| formula | space group | system | method | remark | theoretical minimum direct band gap [eV] |
|---|---|---|---|---|---|
| ScInZnSe3(1 0 0) surface | P21/m | film 14.6 angstroms in thickness | HSE06 | - | 2.153 |
| Zr2Pt2GaBi | I-42d | (110) surface, 11.2 Å film | r2SCAN+rVV10 | doubtful: the gap is so narrow that the bands may be crossed or inverted | 0.060 |
| CuIn2Se3Cl(0 1 0) surface | Cm | film 6.1 angstroms in thickness | LDA | - | 0.959 |
| SrNiSi2(11-20) surface | R3m | film 3.9 angstroms in thickness | HSE06 | doubtful | 0.602 |
| Zn3S2Se | P31m | (10-10) surface, 5.8 Å film | HSE06 | - | 3.659 |
| NaGeP | P63mc | (11-20) surface, 9.0 Å film | r2SCAN+rVV10 | - | 0.414 |
| RbKZn2P2(11-20) surface | P-3m1 | film 6.1 angstroms in thickness | LDA | - | 1.029 |
| MgHgS2 | R-3m | (11-20) surface, 5.9 Å film | HSE06 | - | 2.909 |
| In3Al2P4As | Imm2 | (010) surface, 6.1 Å film | HISS | - | 1.582 |
| In2AlNAs2(11-20) surface | P3m1 | film 5.9 angstroms in thickness | r2SCAN | - | 0.976 |
| Al2Si2P3Br3 | P31m | sheet, 4 layers | r2SCAN | - | 2.065 |
| PbSn2Te3 | Immm | - | HSE06 | - | 0.491 |